diffusion of the pair of substitutional O and a vacancy on N sites along the (11-22) twin boundary in WC-type TaN by DFT (r2SCAN) (remark: not checked against measurements) → defect segregation energy, E_seg, from the TaN bulk to the boundary (negative for attraction) -2.52 eV